Simulation summary

Within r2SCAN, yttrium scandium indium nitride (YSc$_2$InN$_4$) (P4mm) is found to have a conduction-band effective mass of 0.31 mₑ.
Within HSE06, C$_3$Ge$_2$Si (Imm2) is found to have a conduction-band effective mass of 0.36 mₑ.